Calculated properties

[DFT-HSE06] triclinic Al4GaN3As2 [P1]: mixing energy relative to Al5N3As2 and Ga5N3As2 in the C2 structure = 16.42 meV/atom